First-principles data

With r2SCAN+rVV10, we obtain for CoC6O2N6H8 [C2/m] a formation energy of -0.12 eV/atom.

With r2SCAN meta-GGA, we obtain for Ni2Ge3S3 [R-3] a formation energy of -0.33 eV/atom.

Calculations on Hf3MnIr2 [P4/mmm] with r2SCAN meta-GGA yield a formation energy of -0.71 eV/atom.

Calculations on YZrRuIr [F-43m] with r2SCAN meta-GGA yield a formation energy of -0.71 eV/atom.

Calculations on NaTaVO5 [C2/c] with r2SCAN+U yield a formation energy of -2.74 eV/atom.

With r2SCAN+rVV10, we obtain for PtTeICl [P21/m] a formation energy of -0.47 eV/atom.

Calculations on SrLa3Cu2O8 [Amm2] with r2SCAN meta-GGA yield a formation energy of -2.68 eV/atom.

With r2SCAN+U+rVV10, we obtain for Rb2BaMnI6 [R-3] a formation energy of -1.51 eV/atom.

With r2SCAN meta-GGA, we obtain for Nb5Mo4 [I4/mmm] a formation energy of -0.11 eV/atom.

Calculations on Cs2InPuBr6 [P2_1/c] with r2SCAN+U yield a formation energy of -1.80 eV/atom.

With r2SCAN+rVV10, we obtain for Ba5Mg2Sb5F [Cmcm] a formation energy of -1.51 eV/atom.

Calculations on Sr2PtAu3Al4 [P-4m2] with r2SCAN meta-GGA yield a formation energy of -0.77 eV/atom.